Compound; Space group; System; Functional; Result
alpha-tin monosulfide; -; under biaxial strain of -1.2% in the (100) plane; rVV10; "E_strain 1.950 meV/atom; ⟨σ_∥⟩ (tension positive) -1.029 GPa"
LaScO3 (lanthanum scandate); Pnma; same cell size and shape as LaLuO3; DFT (PBEsol); "mean distance to the closest neighbouring atom 2.212 Å; average distance from the Sc site to its 6 nearest neighbors 2.174 Å"
ordered Sc0.5In0.5N; R-3m; +1.5% [0001] uniaxial strain; DFT (PBE); mean strain normal to the load axis -0.272 %
2H-gallium phosphide; -; +1.6% biaxial strain parallel to (10-10), zero out-of-plane strain; DFT (PBE); "mean distance to the closest neighbouring atom 2.396 Å; smallest first-neighbour distance of gallium 2.396 Å; first-shell Ga bond distance (max.) 2.426 Å"